Simulation summary

interstitial O in a-InGaZnO₄ cooled at a rate of 3 K ps⁻¹, at a site where it rests at charge 0 as a peroxide ion, with O bonded to Ga at 1.89 Å, Zn at 2.01 Å, Ga at 2.27 Å, and O bonded to Ga at 1.96 Å, Zn at 2.26 Å, Fermi level at the conduction band minimum, against ½O2 / HSE06 (remark: a learned potential made the glass; not checked against measurements, and a related check on crystals missed; a single hole may be bound too weakly; one site in one model) / formation energy in charge state -1 0.21 eV
α-quartz silicon dioxide (P3₂21), point defect Se_O, net spin 1 μB at charge -1 and 0 μB at charge -2, in a metastable form at charge -2 / r2SCAN (remark: one charge is never the lowest (negative U); it has rearranged away from the named sites; other motions may carry the capture; one vibration describes it poorly; one charge would lose its carrier to a band; from an extrapolated curve; such barriers missed their lab check, and real ones can be far lower) / hole capture barrier from Marcus theory (initial charge state -2) 1.87 eV
Cl-covered Si(001)-2×1 with rebonded SB steps, reaction SiH2(g) + Cl* → SiH2Cl* (insertion in a surface bond) at a surface Si atom that is rebonded to a step, 4.73 nm² cell / HSE06-D3(BJ)//r2SCAN+rVV10 (remark: not checked against measurements; a structure isn't fully relaxed) / energy of adsorption before reaction, with negative values for bound states -2.00 eV / reaction energy relative to the separated reactants, product at the best site found -3.11 eV
Mn4 cluster adsorbed on the clean (-111) surface of monoclinic HfO₂, lowest heaped or upright form / r2SCAN+rVV10 (remark: its magnetic state differs between methods) / shortest Mn-Mn distance in the cluster 2.49 Å / shortest interatomic distance to O in the surface 1.92 Å / Bader net charge on the supported cluster (positive = electron-deficient) 0.73 e / net spin magnetization of the cluster by Hirshfeld partitioning 18.0 μB / cluster/support interaction energy with the isolated cluster kept at its adsorbed geometry (positive for attraction) 4.86 eV